{"formula": "Al1 Ca1 Cu2", "sg": "P6₃/mmc", "case": "(10-10) face, 10.9 Å slab", "xc": "HSE06", "remark": "doubtful", "density of states within about 0.2 eV of the Fermi energy [states/eV per atom]": 0.321}
{"formula": "TiGe2", "sg": "P6222", "xc": "rVV10", "density of states within about 0.2 eV of the Fermi energy [states/eV per atom]": 0.473}